Calculated properties

The (11-20) surface of CuPt-ordered GaAlAs2 [R3m] (6.0 Å film) was studied in PET-OMAD-S+D3(BJ) (machine-learned potential), where its surface energy σ equals 1.01 J m⁻². Within MACE-MPA-0 (machine-learned potential), a neutral In-on-Al antisite in Al3In [R-3m] (under -1.5% of biaxial strain in the (111) plane, 36-atom cell, In-rich) is found to have a formation energy E_f of 0.49 eV. Within DFT (PBEsol), NaBi3 [P63/mmc] is found to have a density of states N(E) averaged over approximately E_F ± 0.4 eV of 0.430 states/eV per atom. The neutral point defect V(O) (next to 1 Si) in Zr2SiGeO8 [I-4, No. 82] (24-atom cell, from the pure elements) was studied in DFT-LDA (remark: doubtful: it includes the strain energy of another functional's geometry), where its formation energy E_f equals 6.48 eV. The neutral point defect V(Ag) (site 1 of 4) in SnAg6Sb [Pmm2, No. 25] (32-atom cell) was studied in AM05, where its density of states N(E) averaged over approximately E_F ± 0.4 eV equals 0.284 states/eV per atom. The neutral point defect V(O) (next to 1 Cu and 1 La) in CuLaSrO4 [I4mm, No. 107] (35-atom cell, from the pure elements) was studied in r²SCAN+D4 (remark: doubtful: it includes the strain energy of another functional's geometry), where its formation energy E_f equals 2.74 eV. SnHfS4 [I41/a, No. 88] was studied in DFT (PBE), where its volume equals 21.2 Å³ per atom. GaAl5As2P4 [Pm] was studied in DFT-LDA, where its harmonic average of the effective mass of holes over crystal directions equals 0.272 m_0.